Computed values

At the HISS level, a missing oxygen atom near the interface of o-Hf0.5Zr0.5O2(100) on a-Al2O3 (at a depth of 1.9 Å in amorphous Al2O3 from interface 2, 3-fold coordinated by Al) (remark: one site in one model; not converged with the cell's size; a lower structure may be missing; the same calculation in HSE06 missed its lab check) shows a transition level above valence band of orthorhombic Hf0.5Zr0.5O2 (+2/0) of 4.53 eV.
According to HISS, the oxygen vacancy with an added hydrogen atom near the interface of orthorhombic Hf0.5Zr0.5O2(100) deposited on amorphous SiO2 (1.8 Å from interface 1, on the orthorhombic Hf0.5Zr0.5O2 side) (remark: one site in one model; a metastable level in HSE06; the passivant doesn't stay bonded at the defect; a nearby site is lower; a lower state of another sort isn't counted; includes a wider rearrangement of the stack; its depth differs with its charge; the same calculation in HSE06 missed its lab check) has a transition level above valence band of orthorhombic Hf0.5Zr0.5O2 (+3/+2) of 4.83 eV.